According to PBEsol, a Ga-for-Pt substitution (GaPt) in L12-ordered CoPt3 (x_Ga = 8.33%) has a DOS near E_F (about ±0.4 eV) of 1.239 states/eV per atom, a spin polarization near E_F of -48.74 %, a net spin magnetisation per cell of 10.49 μ_B and a largest local magnetic moment (spin contribution) of 1.866 μ_B.